First-principles data

| Crystal | Space group | Case | Functional | Surface energy [J/m²] |
|---|---|---|---|---|
| zirconium palladium silicide (ZrPd₅Si) | P4/mmm, no. 123 | (113) facet | r²SCAN | 1.74 |